DFT results

crystal	case	functional	remark	result
reaction Ir(MeCp)* + H* → Ir* + MeCpH* on Ir(111)	MeCpH: 1-methylcyclopentadiene	harmonic transition-state theory on optB88-vdW//rev-vdW-DF2	the same calculation in rev-vdW-DF2 missed its lab check on barriers; the saddle is only one stage's, and another may be higher; a much lower path may exist; DFT didn't follow the whole path	log10 of the forward rate constant in s⁻¹ (200 °C, per site at unit coverages) -8.9; log10 of the forward rate constant in s⁻¹ (300 °C, per site at unit coverages) -5.5; log10 of the forward rate constant in s⁻¹ (400 °C, per site at unit coverages) -3.0; log10 of the backward rate constant in s⁻¹ (300 °C, per site at unit coverages) 6.5
CH₂CHCH₂* → CH₂CHCH* + H* on Al/Rh-terminated RhAl(110)	-	harmonic transition-state theory on RPBE//rev-vdW-DF2	-	log10 of the forward rate constant in s⁻¹ (200 °C) 1.8; log10 of the forward rate constant in s⁻¹ (300 °C) 3.7; log10 of the forward rate constant in s⁻¹ (400 °C) 5.1; log10 of the backward rate constant in s⁻¹ (300 °C, per site at unit coverages) 8.4
decomposition of adsorbed BHN(CH₃)₂ to adsorbed N(CH₃)₂ and adsorbed BH on the Mo(111) surface	-	harmonic transition-state theory on r²SCAN+rVV10//rev-vdW-DF2	the same calculation in rev-vdW-DF2 missed its lab check on barriers	log10 of the forward rate constant in s⁻¹ (200 °C) 5.5; log10 of the forward rate constant in s⁻¹ (300 °C) 6.9; log10 of the forward rate constant in s⁻¹ (400 °C) 7.8; log10 of the backward rate constant in s⁻¹ (300 °C, per site at unit coverages) 4.8
elementary step C₂H₂* → 2CH* on CoAl(110) (Al/Co-terminated)	-	harmonic transition-state theory on RPBE//rev-vdW-DF2	-	log10 of the forward rate constant in s⁻¹ (200 °C) -3.7; log10 of the forward rate constant in s⁻¹ (300 °C) -0.8; log10 of the forward rate constant in s⁻¹ (400 °C) 1.3; log10 of the backward rate constant in s⁻¹ (300 °C, per site at unit coverages) 0.5; log10 of the reaction probability per collision from the gas (300 °C) 0.0
the reaction SiH3N(C(CH3)(NCH(CH3)2))(CH(CH3)2)* → iPr-amd* + SiH3* on Si-terminated CoSi2(111)	iPr-amd: N,N'-diisopropylacetamidinate	harmonic transition-state theory on r²SCAN+rVV10//rev-vdW-DF2	the same calculation in rev-vdW-DF2 missed its lab check on barriers	log10 of the forward rate constant in s⁻¹ (200 °C) 4.4; log10 of the forward rate constant in s⁻¹ (300 °C) 5.9; log10 of the forward rate constant in s⁻¹ (400 °C) 6.9; log10 of the backward rate constant in s⁻¹ (300 °C, per site at unit coverages) -6.6; log10 of the reaction probability per collision from the gas (300 °C) -4.0
Ta(NH₃)F₄* → Ta(NH₂)(HF)F₃* on the N-terminated ε-TaN(10-11) surface	-	harmonic transition-state theory on r²SCAN+rVV10//rev-vdW-DF2	the same calculation in rev-vdW-DF2 missed its lab check on barriers; only an estimate, as no saddle converged	log10 of the forward rate constant in s⁻¹ (200 °C) -10.8; log10 of the forward rate constant in s⁻¹ (300 °C) -6.5; log10 of the forward rate constant in s⁻¹ (400 °C) -3.4; log10 of the backward rate constant in s⁻¹ (300 °C) 1.4
elementary step SiBr₂I* + * → SiBrI* + Br* on tetragonal MoSi₂(112) with Si termination	-	harmonic transition-state theory on optB88-vdW//rev-vdW-DF2	the same calculation in rev-vdW-DF2 missed its lab check on barriers; the saddle has no imaginary mode on a rigid slab	log10 of the forward rate constant in s⁻¹ (200 °C) 10.7; log10 of the forward rate constant in s⁻¹ (300 °C) 11.0; log10 of the forward rate constant in s⁻¹ (400 °C) 11.2; log10 of the backward rate constant in s⁻¹ (300 °C, per site at unit coverages) 7.5
the reaction SiICH2CHCH2* → CH2CHCH2* + SiI* on Si-terminated IrSi(011) (axes b < a < c)	-	harmonic transition-state theory on optB88-vdW//rev-vdW-DF2	the same calculation in rev-vdW-DF2 missed its lab check on barriers	log10 of the forward rate constant in s⁻¹ (200 °C) 3.9; log10 of the forward rate constant in s⁻¹ (300 °C) 5.6; log10 of the forward rate constant in s⁻¹ (400 °C) 6.8
dissociation of adsorbed WOBr₃ into adsorbed WOBr₂ and Br on W(110)	-	harmonic transition-state theory on optB88-vdW//rev-vdW-DF2	the same calculation in rev-vdW-DF2 missed its lab check on barriers; a bond is so stretched that an adsorbate may be little more than its pieces; the barrier may be too low, as DFT didn't follow the whole path; the path may not begin at the reactant's pose; DFT didn't follow the whole path	log10 of the forward rate constant in s⁻¹ (200 °C) 11.2; log10 of the forward rate constant in s⁻¹ (300 °C) 11.4; log10 of the forward rate constant in s⁻¹ (400 °C) 11.6
CH₃CH* → CH₂CH* + H* on the Ni/Si-terminated NiSi(010) surface (lattice parameters b < a < c)	-	harmonic transition-state theory on optB88-vdW//rev-vdW-DF2	the same calculation in rev-vdW-DF2 missed its lab check on barriers; the barrier may be too low, as DFT didn't follow the whole path	log10 of the forward rate constant in s⁻¹ (200 °C) 0.9; log10 of the forward rate constant in s⁻¹ (300 °C) 2.8; log10 of the forward rate constant in s⁻¹ (400 °C) 4.2; log10 of the backward rate constant in s⁻¹ (300 °C, per site at unit coverages) 3.9
decomposition of adsorbed CH₃C(O)₂CHC(CH₃)O to adsorbed CH₃C(CH)O and adsorbed CH₃C(O)O on the Ni(111) surface	-	harmonic transition-state theory on optB88-vdW//rev-vdW-DF2	the same calculation in rev-vdW-DF2 missed its lab check on barriers	log10 of the forward rate constant in s⁻¹ (200 °C) 11.0; log10 of the forward rate constant in s⁻¹ (300 °C) 11.5; log10 of the forward rate constant in s⁻¹ (400 °C) 11.8; log10 of the backward rate constant in s⁻¹ (300 °C, per site at unit coverages) -2.0
cyclo[CCCH₂CH₂CHCHCH₂CH]_ads → cyclo[CCCH₂CHCHCHCH₂CH]_ads + H_ads at the rhodium (211) surface	-	harmonic transition-state theory on rev-vdW-DF2	this method missed its lab check on barriers	log10 of the forward rate constant in s⁻¹ (200 °C) 7.3; log10 of the forward rate constant in s⁻¹ (300 °C) 8.3; log10 of the forward rate constant in s⁻¹ (400 °C) 9.0; log10 of the backward rate constant in s⁻¹ (300 °C, per site at unit coverages) 6.2
reaction Al(CH3)* → Al* + CH3* on Al-terminated Al3Ti(110)	-	harmonic transition-state theory on optB88-vdW//rev-vdW-DF2	the same calculation in rev-vdW-DF2 missed its lab check on barriers	log10 of the forward rate constant in s⁻¹ (200 °C) 0.7; log10 of the forward rate constant in s⁻¹ (300 °C) 2.7; log10 of the forward rate constant in s⁻¹ (400 °C) 4.1; log10 of the backward rate constant in s⁻¹ (300 °C, per site at unit coverages) 7.2
cleavage of adsorbed SiH₂F₂ into adsorbed SiH₂F and one F adatom on the Si-terminated (021) face of TiSi₂ in the C49 structure (lattice constants ordered a < c < b)	-	harmonic transition-state theory on rev-vdW-DF2	this method missed its lab check on barriers	log10 of the forward rate constant in s⁻¹ (200 °C) 5.3; log10 of the forward rate constant in s⁻¹ (300 °C) 6.4; log10 of the forward rate constant in s⁻¹ (400 °C) 7.2; log10 of the backward rate constant in s⁻¹ (300 °C, per site at unit coverages) 1.5; log10 of the reaction probability per collision from the gas (300 °C) -7.9
conversion of adsorbed TiF₂ and adsorbed hydrogen into adsorbed TiF and adsorbed HF on N/Ti-terminated TiN(100)	-	harmonic transition-state theory on optB88-vdW//rev-vdW-DF2	the same calculation in rev-vdW-DF2 missed its lab check on barriers; freeing the products takes more than this barrier; a reactant or product has no intact minimum	log10 of the forward rate constant in s⁻¹ (200 °C, per site at unit coverages) -15.1; log10 of the forward rate constant in s⁻¹ (300 °C, per site at unit coverages) -10.1; log10 of the forward rate constant in s⁻¹ (400 °C, per site at unit coverages) -6.6
the reaction NH2N* → NHN* + H* on Ru(0001)	-	harmonic transition-state theory on optB88-vdW//rev-vdW-DF2	the same calculation in rev-vdW-DF2 missed its lab check on barriers	log10 of the forward rate constant in s⁻¹ (200 °C) 3.5; log10 of the forward rate constant in s⁻¹ (300 °C) 5.3; log10 of the forward rate constant in s⁻¹ (400 °C) 6.5; log10 of the backward rate constant in s⁻¹ (300 °C, per site at unit coverages) 4.0
reaction (Cp)* → CHCHCHCHCH* on Si-terminated NiSi2(111)	-	harmonic transition-state theory on rev-vdW-DF2	this method missed its lab check on barriers	log10 of the forward rate constant in s⁻¹ (200 °C) -4.8; log10 of the forward rate constant in s⁻¹ (300 °C) -1.9; log10 of the forward rate constant in s⁻¹ (400 °C) 0.2; log10 of the backward rate constant in s⁻¹ (300 °C) 2.6
reaction HfI* → Hf* + I* on Si-terminated HfSi(210) (axes b < c < a)	-	harmonic transition-state theory on rev-vdW-DF2	this method missed its lab check on barriers	log10 of the forward rate constant in s⁻¹ (200 °C) 2.8; log10 of the forward rate constant in s⁻¹ (300 °C) 4.7; log10 of the forward rate constant in s⁻¹ (400 °C) 6.0; log10 of the backward rate constant in s⁻¹ (300 °C, per site at unit coverages) 13.1
Mo(NH)Br* decomposition to Mo(NH)* + Br* over Mo/N-terminated β-Mo₂N(001)	-	harmonic transition-state theory on RPBE//rev-vdW-DF2	the saddle has no imaginary mode on a rigid slab; the program warned about an electronic state	log10 of the forward rate constant in s⁻¹ (200 °C) 4.2; log10 of the forward rate constant in s⁻¹ (300 °C) 5.7; log10 of the forward rate constant in s⁻¹ (400 °C) 6.8
SiF₂CH₃* → CH₃* + SiF₂* on Si-terminated PtSi(011) (lattice parameters b < a < c)	-	harmonic transition-state theory on RPBE//rev-vdW-DF2	-	log10 of the forward rate constant in s⁻¹ (200 °C) -3.4; log10 of the forward rate constant in s⁻¹ (300 °C) -0.7; log10 of the forward rate constant in s⁻¹ (400 °C) 1.3; log10 of the backward rate constant in s⁻¹ (300 °C, per site at unit coverages) -1.6
elementary step CH₃N* → CH₂N* + H* on the Si-terminated (011) surface of MnP-type RhSi (axes b < a < c)	-	harmonic transition-state theory on r²SCAN+rVV10//rev-vdW-DF2	the same calculation in rev-vdW-DF2 missed its lab check on barriers	log10 of the forward rate constant in s⁻¹ (200 °C) 9.5; log10 of the forward rate constant in s⁻¹ (300 °C) 10.0; log10 of the forward rate constant in s⁻¹ (400 °C) 10.4; log10 of the backward rate constant in s⁻¹ (300 °C, per site at unit coverages) 6.8
the reaction C2H2* → 2 CH* on Si-terminated tetragonal WSi2(112)	-	harmonic transition-state theory on optB88-vdW//rev-vdW-DF2	the same calculation in rev-vdW-DF2 missed its lab check on barriers; the surface itself rearranges	log10 of the forward rate constant in s⁻¹ (200 °C) 3.6; log10 of the forward rate constant in s⁻¹ (300 °C) 5.3; log10 of the forward rate constant in s⁻¹ (400 °C) 6.5; log10 of the backward rate constant in s⁻¹ (300 °C, per site at unit coverages) -1.7; log10 of the reaction probability per collision from the gas (300 °C) 0.0
Ni(PF₃)₄* → Ni(PF₃)₃* + PF₃* on Ni-terminated δ-Ni₂Si(100) (lattice parameters b < a < c)	-	harmonic transition-state theory on r²SCAN+rVV10//rev-vdW-DF2	the same calculation in rev-vdW-DF2 missed its lab check on barriers; the barrier may be too low, as DFT didn't follow the whole path; no saddle, as the path falls straight to the products; a reactant or product has no intact minimum	log10 of the forward rate constant in s⁻¹ (200 °C) 12.9; log10 of the forward rate constant in s⁻¹ (300 °C) 12.6; log10 of the forward rate constant in s⁻¹ (400 °C) 12.4; log10 of the reaction probability per collision from the gas (300 °C) 0.0
the reaction RuH2(PF3)2* → RuH2(PF3)* + PF3* on Al-terminated RuAl(100) precovered with 7.4 Al per nm²	1.07 nm² cell	harmonic transition-state theory on r²SCAN+rVV10//rev-vdW-DF2	the same calculation in rev-vdW-DF2 missed its lab check on clean surfaces' barriers	log10 of the forward rate constant in s⁻¹ (200 °C) 2.3; log10 of the forward rate constant in s⁻¹ (300 °C) 4.2; log10 of the forward rate constant in s⁻¹ (400 °C) 5.6; log10 of the backward rate constant in s⁻¹ (300 °C, per site at unit coverages) 5.2